Computed values

PBEsol on HSE06 geometries run on AlN, S_N–V_N center, charge -1, spin 1/2, about C1 symmetry, nucleus: S with 4 Al at 2.21 to 2.33 Å, part of the defect, 3.46 Å from the atom with the most spin (remark: the sign means little, as η is near 1) finished: ³³S nuclear quadrupole coupling constant = -3.32 MHz
DFT-HSE06 run on zinc-blende GaAs [F-43m], Ga on As's site next to S on As's site, charge 0, spin 1/2, about C1 symmetry, nucleus: S with 4 Ga at 2.43 to 2.52 Å, part of the defect, 4.06 Å from the atom with the most spin (remark: sensitive to the k-mesh) finished: ³³S nuclear quadrupole coupling constant = 4.78 MHz, electric field gradient asymmetry parameter = 0.15, spin density integrated over the atom's Voronoi cell = -0.001 electrons
DD-PBE0 on HSE06 geometries run on diamond-cubic Ge [Fd-3m], C on Ge's site next to S on Ge's site, at the measured lattice, charge +1, spin 1/2, about C3v symmetry, nucleus: S with 3 Ge at 2.40 Å, part of the defect, 3.29 Å from the atom with the most spin finished: ³³S nuclear quadrupole coupling constant = 24.3 MHz, spin density integrated over the atom's Voronoi cell = 0.018 electrons
DD-PBE0 on HSE06 geometries run on m-HfO2, S_O–Si_Hf center, charge +1, spin 1/2, on the O site with 4 Hf at a mean 2.20 Å, about C1 symmetry, nucleus: S with 1 Si at 2.18 Å, 1 O at 2.35 Å and 3 Hf at 2.57 to 2.76 Å, part of the defect and with the most spin (remark: this charge is never the stable one; the sign means little, as η is near 1) finished: ³³S nuclear quadrupole coupling constant = -25.8 MHz
DD-PBE0 on HSE06 geometries run on wurtzite GaN [P63mc], S on N's site next to a vacancy of N, charge +1, spin 1/2, about C1 symmetry, nucleus: S with 4 Ga at 2.26 to 2.34 Å, part of the defect, 3.61 Å from the atom with the most spin finished: ³³S nuclear quadrupole coupling constant = -3.41 MHz, spin density integrated over the atom's Voronoi cell = 0.001 electrons
DFT-HSE06 run on 4H-SiC [P63mc], S on C's site next to a vacancy of Si, 4H polytype, charge +1, spin 3/2, on the hexagonal site of Si and the quasi-cubic site of C, about Cs symmetry, nucleus: S with 3 Si at 2.19 to 2.20 Å, part of the defect, 3.01 Å from the atom with the most spin (remark: a state with opposed spins is lower; the ground state is unsure) finished: ³³S nuclear quadrupole coupling constant = 7.65 MHz, electric field gradient asymmetry parameter = 0.02, spin density integrated over the atom's Voronoi cell = 0.098 electrons, s-projected spin magnetization within the atom's PAW sphere = 0.016 electrons, atomic p spin population ρp (PAW sphere) = 0.046 electrons, d-orbital spin population in the atom's PAW sphere = 0.007 electrons
r2SCAN on HSE06 geometries run on β-Ga2O3, S_O–V_O center, charge +1, spin 1/2, on the O site with 3 Ga at a mean 1.91 Å and the O site with 3 Ga at a mean 1.91 Å, about C1 symmetry, nucleus: S with 3 Ga at 2.19 to 2.37 Å, part of the defect, 2.78 Å from the atom with the most spin (remark: this charge is never the stable one) finished: ³³S nuclear quadrupole coupling constant = 6.36 MHz, spin density integrated over the atom's Voronoi cell = 0.076 electrons
r2SCAN on HSE06 geometries run on wurtzite ZnO [P63mc], Cu on Zn's site next to S on O's site, charge 0, spin 1/2, about Cs symmetry, nucleus: S with 1 Cu at 2.22 Å and 3 Zn at 2.25 to 2.26 Å, part of the defect, 2.22 Å from the atom with the most spin finished: ³³S nuclear quadrupole coupling constant = -8.53 MHz, spin density integrated over the atom's Voronoi cell = 0.150 electrons
PBEsol on HSE06 geometries run on GaP, S_P–V_Ga center, charge 0, spin 1, about C3v symmetry, nucleus: S with 3 Ga at 2.35 Å, part of the defect, 3.81 Å from the atom with the most spin finished: ³³S nuclear quadrupole coupling constant = 16.5 MHz, spin density integrated over the atom's Voronoi cell = 0.010 electrons